Calculated properties

When an O atom (bonded to 2 Ga and 1 Zn; 3.89 Å from the defect) at an O vacancy (charge 0; the missing O was bonded to 1 In, 1 Ga and 1 Zn; nearest metals In at 1.5 Å, Zn at 1.7 Å, Ga at 2.7 Å, Zn at 2.9 Å and Zn at 3.5 Å) in a-InGaZnO4 at a low density of 4.75 g/cm³ is calculated with r²SCAN (remark: such values missed their lab check; a learned potential made the glass; includes a lasting rearrangement of the glass), the ¹⁷O C_Q is -4.37 MHz and the η (EFG) is 0.84.